| Crystal | Symmetry | Method | Mean electron effective mass [m_e] |
|---|---|---|---|
| K3BaCu7S6 | C2/m | r²SCAN | 0.44 |
| Ag3TeS3Cl | R3m | r2SCAN+rVV10 | 0.39 |
| C12H10Br2O3 | P-1 | r2SCAN+rVV10 | 8.90 |
| C13H14O2S2 | P-1 | r2SCAN+rVV10 | 5.30 |
| Tl2MnNp2Se6 | C2/m | r2SCAN+rVV10 | 11.00 |
| WSCl4 (tungsten thiotetrachloride) | P-1 | r2SCAN+U+rVV10 | 5.60 |
| K2LiRhBr6 | P-3m1 | r2SCAN+rVV10 | 1.10 |
| Sr2AgNpS5 | Cmc21 | r²SCAN | 5.90 |
| BiCr(PO4)2 | P-3m1 | r2SCAN+U | 3.30 |
| RbCuUSe3 | Cmcm | r2SCAN+rVV10 | 3.00 |
| Tl2NbBr4F2 | I4/mmm | r2SCAN+rVV10 | 9.70 |
| Mg2SCl2 | P-3m1 | r2SCAN+rVV10 | 0.51 |
| KVBr2F4 | C2/m | r2SCAN+rVV10 | 6.00 |
| K3As (potassium arsenide) | P63/mmc | r2SCAN+rVV10 | 0.17 |
| Sr2NiRhO6 | Fm-3m | r2SCAN+U | 4.10 |
| CuGaZrS3 | Cmcm | r²SCAN | 0.79 |
| Mn2Ge3O8 | C2/m | r2SCAN+U | 0.34 |
| Ca2MnPtO6 | C2/m | r2SCAN+U | 1.30 |
| K3GaF6 | R-3 | r²SCAN | 0.56 |
| C7H5BF2O3 | P21/c | r2SCAN+rVV10 | 5.90 |
| WOCl4 (tungsten oxytetrachloride) | I4 | r2SCAN+rVV10 | 2.80 |
| C10H10Br2O2 | Cc | r2SCAN+rVV10 | 5.70 |
| PbFeNpO6 | P-31c | r2SCAN+U | 46.00 |
| Ag2TeI4 | I4/m | r2SCAN+rVV10 | 0.84 |